Simulation summary

When ZnCd2Al3Bi3Te3 (space group Cm) is calculated with PBEsol (remark: without LO-TO splitting), the highest optical phonon frequency at Γ is 295 cm^-1.